{"compound": "Bi1 Cs1 K1 Mg2 Sb1", "space_group": "Aem2", "method": "HSE06 hybrid DFT", "ΔE_f [eV/atom]": -0.62}
{"compound": "S1 Se2 Te3 Zn6", "space_group": "Pmm2", "method": "r2SCAN meta-GGA", "ΔE_f [eV/atom]": -0.69}